First-principles data

Compound & Space group & Case & Functional & e²qQ/h (⁹¹Zr) [MHz] & N↑ − N↓ in the atom's Voronoi cell [electrons] \\
\hline
ZrHfO4 & No. 7 & H–Y complex (H(i)–Y(Hf)), polar orthorhombic phase, Hf and Zr in alternate (001) planes, charge +1, spin 1/2, about C1 symmetry, nucleus: Zr with 7 O at 2.09 to 2.27 Å, 2.11 Å from the atom with the most spin & r²SCAN on HSE06 geometries & -19.8 & -0.011 \\